DFT results

NbS2 in R3m, on the lattice of NbSe2 by r²SCAN+D3(BJ) => density of states within about 0.2 eV of the Fermi level 1.069 states/eV per atom, mean Fermi velocity 1.764 10⁵ m/s
CsCl-type RuSi by GGA-PBEsol => density of states within about 0.2 eV of the Fermi level 0.113 states/eV per atom
Ga4Ti2Y in I4/mmm by AM05 (remark: doubtful: the average over energy may be far from the value at the Fermi level itself, and can even change the other way) => density of states within about 0.2 eV of the Fermi level 0.806 states/eV per atom
Hf2TaZr in Fm-3m by GGA-PBEsol => density of states within about 0.2 eV of the Fermi level 1.821 states/eV per atom, mean Fermi velocity 3.672 10⁵ m/s
Ag2CuPt in Cmmm, lattice parameters set to PtPd2Cu values by MS2 => density of states within about 0.2 eV of the Fermi level 0.335 states/eV per atom, mean Fermi velocity 7.915 10⁵ m/s
AsLu2Te in R3m by HSE => density of states within about 0.2 eV of the Fermi level 0.395 states/eV per atom, mean Fermi velocity 4.930 10⁵ m/s
AgAl2Sc3 in P4/mmm by HSE (remark: doubtful) => density of states within about 0.2 eV of the Fermi level 0.478 states/eV per atom
Mg2PRu2 in P4/mbm by TM => density of states within about 0.2 eV of the Fermi level 0.332 states/eV per atom
Ti3Zn2Cd in Cmmm, on the lattice of Ti3Zn2Ga by DFT-LDA => density of states within about 0.2 eV of the Fermi level 1.172 states/eV per atom, largest spin moment on one atom 0.000 μB
AuNi2Sn2 in P3m1, under 3 GPa pressure by revTPSS => density of states within about 0.2 eV of the Fermi level 0.397 states/eV per atom
AuMgZn2 in I4/mmm by WC => density of states within about 0.2 eV of the Fermi level 0.215 states/eV per atom, mean Fermi velocity 10.44 10⁵ m/s
Pt2AgGa2 in P-3m1 by HSE => density of states within about 0.2 eV of the Fermi level 0.291 states/eV per atom, shear modulus (Hill average) 14.49 GPa, Young's modulus (Hill average) 42.02 GPa, elastic constant C11 166.0 GPa, elastic constant C12 128.8 GPa, elastic constant C13 119.4 GPa
As2PbSn in I-42d by GGA-PBEsol => density of states within about 0.2 eV of the Fermi level 0.185 states/eV per atom
Ir3MgZr2 in P4/mmm by GGA-PBEsol => density of states within about 0.2 eV of the Fermi level 0.501 states/eV per atom, Drude plasma energy (mean over directions) 4.917 eV, Drude plasma energy (in the basal plane) 5.828 eV, Drude plasma energy (along c) 2.143 eV, resistivity times mean free path, ρλ (mean over directions) 12.06 10⁻¹⁶ Ω m², resistivity times mean free path, ρλ (in the basal plane) 8.634 10⁻¹⁶ Ω m²
NbPt2 in Immm, (001)-plane biaxial strain: -1.6% by r²SCAN+SOC => density of states within about 0.2 eV of the Fermi level 0.487 states/eV per atom, mean Fermi velocity 6.476 10⁵ m/s, energy relative to the unstrained cell 12.81 meV/atom, mean in-plane stress, positive in tension -8.270 GPa
C3Nb3TiW2 in R3 by r²SCAN => density of states within about 0.2 eV of the Fermi level 0.418 states/eV per atom